DFT results

crystal  system  method  remark  result
clean (0001) surface of cobalt  surface Co atom (bonded to 9 Co, and to Cl of the adsorbate; 0.1 Å above the adsorbate-free surface's top heavy atom; one of 6 alike) beside reacted MoCl5 (split into Cl4Mo (on Co) and Cl (on Co)), at a coverage of 1.19/nm²  RPBE ΔSCF on r2SCAN+rVV10 geometries  its lab check passed, but had no case like this; other products may be lower; about the mean of a spin-split line  ΔBE(Co 2p3/2) vs. the substrate peak -0.23 eV
clean Si-Co-Si trilayer-terminated CoSi$_2$(111)  surface Co atom (bonded to 7 Si, and to S of the adsorbate; 0.2 Å below the adsorbate-free surface's top heavy atom) beside intact adsorbed SOCl2, at a coverage of 0.91/nm²  r2SCAN ΔSCF on r2SCAN+rVV10 geometries  its lab check passed, but had no case like this; at best metastable, as a reacted form is lower  ΔBE(Co 2p3/2) vs. the substrate peak 0.12 eV; initial-state component of the Co 2p3/2 binding energy shift with respect to the substrate line 0.33 eV; relaxation contribution to the Co 2p3/2 chemical shift with respect to the substrate peak -0.21 eV